With HISS+SOC, we obtain for the (110) face of HfPtNiIn (F-43m) (slab thickness = 11.3 Å) an E_vac − E_F of 4.33 eV.

With DFT-PBEsol, we obtain for the (110) face of disilicon carbide (Si2C) (I41/amd) (slab thickness = 8.0 Å) an E_vac − E_F of 5.07 eV.

Calculations on the (001) face of BaIrIn2 (Cmcm) (slab thickness = 8.1 Å) with BEEF-vdW yield an E_vac − E_F of 3.67 eV.

Calculations on the (10-11) face of Cu7Al6 (R-3m) (slab thickness = 12.4 Å) with SOGGA yield an E_vac − E_F of 4.51 eV.

Calculations on a (110) thin film of Sr2Au2Bi (thickness ≈ 14 Å, indices referred to the ordered cell, La substituted for the outermost Sr) with DFT-PBEsol (remark: doubtful) yield an E_vac − E_F of 2.92 eV.

Calculations on the (11-20) face of ordered Hf0.25Zr0.5Ti0.25N (P-6m2) (slab thickness = 4.6 Å) with optB88-vdW yield an E_vac − E_F of 3.80 eV.

With DFT-HSE06, we obtain for the (010) face of Au3InSbBi (P21/m) (slab thickness = 6.1 Å) an E_vac − E_F of 4.42 eV.

Calculations on the (10-10) face of ScTiNi (P-62m) (slab thickness = 9.1 Å) with DFT-HSE06 yield an E_vac − E_F of 3.47 eV.

Calculations on the (10-10) face of Hf2GaN (P63/mmc) (slab thickness = 13.8 Å) with DFT-PBEsol yield an E_vac − E_F of 3.95 eV.

With DFT-PBEsol, we obtain for the (010) surface of Nb3MoRu (Cmcm) (16.1 Å film) an E_vac − E_F of 4.09 eV.

With DFT-r2SCAN, we obtain for the (010) surface of PtPdTe2Se2 (P21/c) (9.8 Å film) an E_vac − E_F of 4.97 eV.

Calculations on the (100) face of BaMg2AuSi (I4mm) (slab thickness = 9.1 Å) with HSEsol yield an E_vac − E_F of 3.15 eV.

With DFT-r2SCAN, we obtain for the (100) face of Sr2CoOsO6 (I4/m) (slab thickness = 8.2 Å) an E_vac − E_F of 4.60 eV.

With vdW-DF3-opt1, we obtain for a (001) thin film of CaIn2Ir4Ge4 (slab thickness of about 13 Å, surface indexed in the ordered cell) an E_vac − E_F of 5.04 eV.

Calculations on the (11-20) face of Mo3RuCo2Si3 (P3m1) (slab thickness = 3.9 Å) with DFT-HSE06 yield an E_vac − E_F of 4.40 eV.

Calculations on a (100) thin film of CaMgBi (thickness ≈ 9 Å, indices referred to the ordered cell, Sr substituted for the outermost Ca) with DFT-PBEsol yield an E_vac − E_F of 3.49 eV.

Calculations on the (100) face of CaRh2Ge2 (I4/mmm) (slab thickness = 6.2 Å) with DFT (LDA) yield an E_vac − E_F of 4.45 eV.

Calculations on the (100) face of WAg (Cmme) (slab thickness = 7.9 Å) with r²SCAN+SOC yield an E_vac − E_F of 3.99 eV.

With DFT-r2SCAN, we obtain for the (110) face of MgScZr2 (P4mm) (slab thickness = 4.5 Å) an E_vac − E_F of 3.54 eV.

Calculations on the (110) face of Rh5CuAl4 (P4/mmm) (slab thickness = 8.4 Å) with DFT-PBEsol yield an E_vac − E_F of 4.87 eV.

With r²SCAN+SOC, we obtain for the (101) face of Nb2Si (I4/mcm) (slab thickness = 3.9 Å) an E_vac − E_F of 4.01 eV.

Calculations on the (100) surface of ReCr2O6 (P42/mnm) (4.5 Å film) with DFT-PBEsol yield an E_vac − E_F of 5.17 eV.

With DFT-r2SCAN, we obtain for the (100) face of Mn2Pt5Zn (Pbam) (slab thickness = 13.6 Å) an E_vac − E_F of 4.55 eV.

With DFT-r2SCAN, we obtain for the (11-20) surface of MgLaAu2Zn2 (P-3m1) (4.5 Å film) an E_vac − E_F of 3.97 eV.